Calculated properties

Calculations on a Sb substitutional on Nb (Sb_Nb) in NbIr (P4/mmm) (1 out of 16) with r2SCAN yield a lattice parameter a of 2.868 Å, a unit cell dimension c of 3.869 Å, a ⟨d⟩ from the doped site to its 12 NNs of 2.863 Å and a change in average atomic volume of 0.486 %.
With HSE06, we obtain for a (10-10) slab of FeCo4Pt (t ≈ 10 Å, outermost Co atoms replaced with Pd) a work function of 4.4 eV.
Calculations on a Se substitutional on O (Se_O) in La2Sc4Ge3O2 (I4/mmm) (1 out of 6) with r2SCAN yield a lattice parameter a of 4.421 Å, a unit cell dimension c of 23.63 Å, a ⟨d⟩ from the doped site to its 4 NNs of 2.445 Å and a change in average atomic volume of 3.765 %.
Calculations on a (1 1 0)-oriented NaSrAs surface (F-43m) (film thickness 12.6 Å) with r2SCAN yield an ionization energy of 3.7 eV.
Calculations on copper metasilicate (Pmma) with HSE06+D3(BJ) (remark: not the ground state) yield a calculated HOMO-LUMO energy gap ΔE_HL of 3.865 eV and a maximum local spin moment of 0.751 μ_B.
With r2SCAN, we obtain for Ca substituting for Mg in Mg2YPt9 (P4/mmm) (1 in 4) a lattice parameter a of 4.026 Å, a unit cell dimension c of 11.95 Å, a ⟨d⟩ from the doped site to its 12 NNs of 2.856 Å and a change in average atomic volume of 1.778 %.
With PBEsol, we obtain for La2Pd4AuSb3 (C222) a lattice parameter a of 6.403 Å, a unit-cell parameter b of 6.447 Å and a unit cell dimension c of 10.51 Å.
Calculations on an I substitutional on Te (I_Te) (next to 2 Cd and 2 Mg) in MgCd2STe2 (Cm) (1 out of 12) with HSE06 yield a calculated widest DOS gap near the Fermi level E_F of 1.783 eV and a calculated HOMO-LUMO energy gap ΔE_HL of 0.000 eV.
Calculations on a neutral vanadium vacancy defect (Va_V) in Ta4V3 (P6/mmm) (28 atoms per supercell) with r2SCAN (remark: doubtful: the result may have an error that comes from the set-up or the analysis) yield an average outward relaxation of the first-neighbor shell around the defect of -0.076 Å.
Calculations on an Au substitutional on Al (Au_Al) in magnesium aluminate (I41/amd) (1 out of 8) with PBEsol yield a substitutional energy of 9.2 eV.
With r2SCAN, we obtain for a (0 1 0)-oriented Sc6IrCo5 surface (Cmmm) (film thickness 19.7 Å) a work function of 4.0 eV.
Calculations on AcGaF6 (R-3m) with r2SCAN+D4 (remark: doubtful) yield a m_h* (harmonic average over directions) of 2.616 m0.
Calculations on ZrGe3O8 (P2) with PBEsol yield a CBM effective mass of 0.37 m0.
With r2SCAN+D3(BJ)-ATM, we obtain for the (11-20) surface of CaHgO2 (P63/mmc) (7.1 Å film) an ionization energy of 5.0 eV.
With optPBE-vdW, we obtain for a (1 0 0)-oriented strontium zinc oxide surface (Pna21) (film thickness 9.4 Å) (remark: doubtful: it includes the strain energy of another functional's geometry) a surface energy per unit area of 0.8 J m⁻².
Calculations on the (010) surface of FeSbSe (P21/c) (6.0 Å film) with HSE06 yield an ionization energy of 4.9 eV.